Calculated properties

Calculations on K4Ca4Bi3As [I4mm] with HSE (remark: doubtful: it includes the strain energy of another functional's geometry) yield an energy of mixing from KCaAs and KCaBi in the P4/nmm structure of 6.721 meV/atom.